Computed values

adsorbed NH2 on the Ni/Si-terminated (111) surface of NiSi (lateral cell area: 1.16 nm²) was studied in r2SCAN+rVV10//rev-vdW-DF2 (remark: not checked against measurements; the surface itself rearranges), where its average formation energy per adsorbed species at 12.1 per square nanometre, relative to NH3 and H2 in the gas phase equals -0.48 eV.
an adlayer of CoCp on Co(0001) (lateral cell area: 1.33 nm²) was studied in RPBE//rev-vdW-DF2 (remark: not checked against measurements), where its average formation energy per adsorbed species at 0.8 per square nanometre, referred to solid cobalt and the gases CH4 and H2 equals 6.55 eV, its average formation energy per adsorbed species at 1.5 per square nanometre, referred to solid cobalt and the gases CH4 and H2 equals 6.56 eV, its average formation energy per adsorbed species at 2.3 per square nanometre, referred to solid cobalt and the gases CH4 and H2 equals 6.59 eV, its average formation energy per adsorbed species at 3.0 per square nanometre, referred to solid cobalt and the gases CH4 and H2 equals 6.83 eV, its average formation energy per adsorbed species at 4.5 per square nanometre, referred to solid cobalt and the gases CH4 and H2 equals 7.73 eV and its average formation energy per adsorbed species at 5.3 per square nanometre, referred to solid cobalt and the gases CH4 and H2 equals 7.93 eV.
adsorbed CH3O on the (111) surface of rhodium (lateral cell area: 1.01 nm²) was studied in RPBE//rev-vdW-DF2 (remark: at best metastable in rev-vdW-DF2), where its average formation energy per adsorbate at a coverage of 11.9 nm⁻², relative to gas-phase CH4, H2O and H2 equals 2.93 eV.
Within optB88-vdW//rev-vdW-DF2, a layer of adsorbed Br atoms on Mo/Si-terminated tetragonal MoSi2(110) (lateral cell area: 1.25 nm²) (remark: not checked against measurements; the surface itself rearranges) is found to have an average formation energy per adsorbate with respect to Br2 gas, 8.8 adsorbates/nm² of -1.58 eV, an average formation energy per adsorbate with respect to Br2 gas, 9.6 adsorbates/nm² of -1.51 eV and an average formation energy per adsorbate with respect to Br2 gas, 10.4 adsorbates/nm² of -1.35 eV.